Computed values

Mo(110), with half a layer of O in threefold hollows (2×1), surface Mo atom (bonded to 2 O and 10 Mo, and to O of the adsorbate; 1.1 Å below the adsorbate-free surface's top heavy atom) beside intact adsorbed EtCOOH, coverage 0.89 per nm²; r²SCAN+rVV10; shortest bond length Mo-O: 2.04 Å; longest bond length Mo-O: 2.08 Å; shortest bond length Mo-Mo: 2.62 Å; longest bond length Mo-Mo: 3.19 Å; bond length Mo-O (to the adsorbate): 2.31 Å